Simulation summary

| crystal | symmetry | theory | calculated E_gap [eV] |
|---|---|---|---|
| hexagonal RhBO₃ | P6₃22 | GW (G0W0 from r2SCAN) | 2.52 |
| Li2BaAs2 | I4/mmm | HSE06 | 0.62 |
| BaMgSi | Pnma | HSE06 | 0.35 |
| trigonal BaAl₂Ge₂O₈ | P-31c | HSE06 | 5.66 |